Computed values

Gd6TeO12 (R-3) | r²SCAN | mean electron effective mass: 0.68 electron masses